Computed values

[PET-MAD-S 1.6 (machine-learned potential)] CsKPtC2 (space group P3m1) (remark: doubtful: the cell and its end members may not have kept one structure): ΔE_mix vs. P-3m1 Cs2PtC2 and P-3m1 K2PtC2 = 27.09 meV per atom
[DFT-PBE] ordered Cs1.5K0.5PtC2 (space group P3m1, trigonal) (remark: doubtful: the cell and its end members may not have kept one structure): ΔE_mix vs. P-3m1 Cs2PtC2 and P-3m1 K2PtC2 = 13.46 meV per atom